We ran DFT-r2SCAN on TaIr2Zn [Pmmm] and found that its states at Fermi level with spin-orbit coupling is 0.44 per eV per atom and its cohesive energy with spin-orbit coupling is 6.01 eV/atom.
We ran DFT-r2SCAN on ZrMn6Ge5Sb [P-6m2] and found that its states at Fermi level with spin-orbit coupling is 0.34 per eV per atom.
We ran DFT-r2SCAN on intermetallic Mg3PdSn [Pmma] and found that its states at Fermi level with spin-orbit coupling is 0.28 per eV per atom.
We ran DFT-r2SCAN on intermetallic Au2NbGa [P4/mmm] and found that its states at Fermi level with spin-orbit coupling is 0.45 per eV per atom.
We ran DFT-r2SCAN on W2Si [Fddd] and found that its states at Fermi level with spin-orbit coupling is 0.41 per eV per atom and its cohesive energy with spin-orbit coupling is 6.75 eV/atom.
When calcium rhodium platinum germanide (Ca2Rh3PtGe4) [P-4m2] is calculated with DFT-r2SCAN, the states at Fermi level with spin-orbit coupling is 0.57 per eV per atom.
We ran r²SCAN+rVV10 on Tl2BiSbS4 [Imma] and found that its states at Fermi level with spin-orbit coupling is 0.02 per eV per atom.
We ran DFT-r2SCAN on intermetallic ScHf4Ru5 [P4/mmm] and found that its states at Fermi level with spin-orbit coupling is 0.22 per eV per atom and its cohesive energy with spin-orbit coupling is 6.71 eV/atom.